Crystal; Space group; Case; Functional; Remark; Result
wurtzite GaN; P63mc; Al on Ga's site next to Li on Ga's site, net spin 1 μB at charge -1 and 0 μB at charge -2; r2SCAN; such barriers missed their lab check, and real ones can be far lower; classical thermal barrier for electron capture from the 1D configuration-coordinate model, starting charge state -1 0.35 eV
ordered Hf0.5Zr0.5O2; Pc, no. 7; S_O, on the O site with 2 Hf + 1 Zr neighbours at a mean 2.11 Å, net spin 0 μB at charge +2 and 1 μB at charge +1, in a metastable form at charge +1; HSE06; "a lower electronic state was found; one charge is never the lowest (negative U); the carrier changes its orbital on the way; one vibration describes it poorly; the host also self-traps holes; such barriers missed their lab check, and real ones can be far lower"; "classical hole trapping barrier from configuration-coordinate potential energy curves, defect charge +1 before capture 0.01 eV; non-radiative hole-capture barrier by Marcus theory, starting from charge state +1 0.01 eV"